First-principles data

compound, symmetry, system, functional, remark, surface energy per unit area [J/m^2]
(010) GaAl3PAs3 surface, #8, 4.0 Å film, SCAN, doubtful: it includes the strain energy of another functional's geometry, 0.70
(001) Mn surface, #213, 7.4 Å film, revPBE, doubtful: it includes the strain energy of another functional's geometry, 3.19